{"formula": "triclinic calcium vanadium oxide Ca2V2O7", "sg": "P-1", "case": "ion: Cu, by: interstitial, directions: 1", "xc": "a search for hops corrected in HSE06 (with a learned potential, which alone relaxed some or all structures)", "HSE06 migration barrier of interstitial Cu along the lowest-energy path [eV]": 0.835}
{"formula": "hexagonal zirconium gallium carbide Zr3GaC2", "sg": "P6_3/mmc", "case": "dilute Cd impurity", "xc": "PBEsol", "solution energy of Cd on the Ga site [eV]": 0.18, "Ga-site substitutional solution enthalpy of Cd at solute saturation [eV]": 0.30, "ΔV per Cd-for-Ga substitution [Å³]": 3.4}